DFT results

## tetragonal zinc indium selenide (ZnIn2Se4) [P-42m]
LDA results
incompressibility: 48 GPa